According to AM05, Sc₉Al₃SO₂ (No. 164) has a density of states within about 0.4 eV of the Fermi level of 0.695 states/eV per atom.
At the rVV10 level, the hafnium tantalum niobium sulfide HfTaNb₂S₈ (No. 12) ((100) biaxial strain, ε = +1%) shows a density of states within about 0.4 eV of the Fermi level of 0.412 states/eV per atom, an energy relative to the unstrained cell of 2.281 meV/atom and a mean in-plane stress, positive in tension of 1.701 GPa.
According to r2SCAN+D3(BJ), C20H20AsF6O4S12 (P-1) (at 2 GPa) has a density of states within about 0.4 eV of the Fermi level of 0.065 states/eV per atom.
At the HLE17 level, the lead niobium iridium oxide Pb₂NbIrO₆ (No. 123) (P4/mmm ordering, 33% unlike pairs) shows a density of states within about 0.4 eV of the Fermi level of 0.233 states/eV per atom.
According to r2SCAN+rVV10, ordered ZrS₁.₂₅Te₀.₇₅ (No. 6) has a density of states within about 0.4 eV of the Fermi level of 0.152 states/eV per atom.
At the MS1 level, the niobium iridium silicide NbIrSi (No. 62) shows a density of states within about 0.4 eV of the Fermi level of 0.336 states/eV per atom.
According to HSE06, the Au-In-Sn compound Au₄In₃Sn₃ (No. 13) has a density of states within about 0.4 eV of the Fermi level of 0.348 states/eV per atom.
According to GGA-PBEsol, Ca₄Ir₂RuPtN₄ (No. 69) has a density of states within about 0.4 eV of the Fermi level of 0.354 states/eV per atom.